First-principles data

Calculations on the (10-10) surface of In (P63/mmc) (11.4 Å film) with PBE+rVV10L yield a calculated band gap of 0.0 eV. When bulk In (phase not stated) is measured, the band gap is 0 eV (a metal, no gap). Calculations on arsenic at the tellurium position (next to 3 Au and 1 In) in AuInTe$_2$ (R3m) (1 in 14) with r2SCAN meta-GGA (remark: doubtful) yield a density of states within about 0.4 eV of the Fermi level of 0.147 states/eV per atom. With r2SCAN meta-GGA, we obtain for MnCoFe3Ni3 (P-4m2) (remark: doubtful: it includes the strain energy of another functional's geometry) a formation energy of 0.0 eV per atom. With GW (G0W0@PBE), we obtain for YAlGaN$_3$ (Cc) a calculated band gap of 3.5 eV. Calculations on CrPAs (100) (C2/m) (14.6 Å film) with r2SCAN meta-GGA (remark: doubtful: it includes the strain energy of another functional's geometry) yield a surface energy of 1.3 J/m². Calculations on ordered Hf$_{0.5}$Zr$_{0.25}$Ti$_{0.25}$S$_2$ (P2/m) with MACE-MPA-0+D3(BJ) (machine-learned potential) yield an energy of mixing from HfZrS4 and HfTiS4 in the P-3m1 structure of 1.285 meV/atom. With r2SCAN0, we obtain for Y$_2$GeI$_2$ (R-3m) a calculated smallest direct gap of 1.851 eV. Calculations on ordered Ba$_{0.5}$Sr$_{0.5}$TiO$_3$ (P4/mmm) with DFT (PBE) yield a calculated band gap of 1.9 eV. Measurements on Ba0.5Sr0.5TiO3 (alloy, Pm-3m) find an optical gap of 3.05 eV (film, spin-coated at 5500 rpm on Si(100), annealed 850 C, reflectance Tauc plot). With SevenNet-0 (machine-learned potential), we obtain for CeNi2GaP (Fmm2) a volume of 16 Å³ per atom. Calculations on Ga$_5$AlP$_3$As$_3$ (Pm) with GFN1-xTB (tight binding) yield an elastic Debye temperature of 328.3 K. With PET-OMat-S (machine-learned potential), we obtain for a (010)-oriented surface of iron diantimonide (FeSb$_2$) (Pnnm) (9.8 Å film) a surface energy of 0.9 J/m². With PET-OMat-S+D3(BJ) (machine-learned potential), we obtain for CsRbK2Se6 (Cm) a shear modulus (Hill average) of 8.83 GPa, a Young's modulus (Hill average) of 22.55 GPa, a highest zone-centre vibration of the computed cell of 240.8 cm⁻¹, an energy of mixing from RbKSe3 and CsKSe3 in the P1 structure of -4.981 meV/atom, a Poisson's ratio (Hill average) of 0.277 and a longitudinal speed of sound in a polycrystal of 2.695 km/s. With DFT (PBEsol), we obtain for W substituting for Ta in Ta2S5 (Pmmn) (1 in 8) (remark: doubtful) a lattice constant a of 4.584 Å, a lattice constant b of 14.27 Å, a lattice constant c of 5.627 Å and a change in volume per atom of -1.122 %. With LAK, we obtain for YFe$_3$ (R-3m) (remark: doubtful: it includes the strain energy of another functional's geometry) a formation energy of 0.1 eV per atom. With DFT (PBEsol), we obtain for NiPt (10-10) (R-3m) (3.9 Å film) a surface energy of 2.3 J/m². Calculations on Cu$_3$Sn (0001) (P6$_3$/mmc) (8.4 Å film) with DFT-LDA yield a work function of 4.9 eV.